Calculated properties

Q: What does r2SCAN meta-GGA give for Hf6CN5 (P-3m1) (-1% [1-100] uniaxial strain)?
A: The electronic DOS in a window of about ±0.4 eV centered on the Fermi energy is 0.263 states/eV per atom, the strain energy is 1.512 meV per atom and the σ (uniaxial, tension positive) is -4.096 GPa.

Task: estimate the DFT (PBE) result for TiTaNbAl9 (Fmm2) (+1.5% shear strain between [001] and [010]).
Answer: electronic DOS in a window of about ±0.4 eV centered on the Fermi energy 0.273 states/eV per atom, strain energy 1.119 meV per atom and shear stress τ 1.507 GPa